Calculations on the vacancy–Cd complex (Va(P)–Cd(Ga)) in cubic gallium monophosphide (charge +2, atom: P with 3 Ga at 2.32 to 2.36 Å and 1 Cd at 2.45 Å, 2.4 Å from the defect) with PBEsol ΔSCF on r2SCAN geometries (remark: such values missed their lab check, which had only other elements; one k-point can split like atoms by about 0.3 eV) yield a ΔBE(P 2p) vs. defect-free bulk of 0.18 eV.